DFT results

crystal, symmetry, case, method, result
orthorhombic B6CeFeMn, "Imm2, #44", spin-paired calculation, DFT (r2SCAN), density 6.53 g/cm3; E_coh 5.94 eV/atom; total DOS at the Fermi energy 0.609 per eV per atom
orthorhombic Ge3SrW5, "Pmma, #51", -, DFT (r2SCAN), E_form -0.09 eV/atom
spinel GeN4Si2, -, -, hybrid DFT (HSE06), calculated minimum vertical gap between the valence and conduction bands 4.75 eV
monoclinic Al2AsAu5Sr, "P21/m, #11", -, DFT (r2SCAN), net magnetic moment μ 0.00 μ_B/atom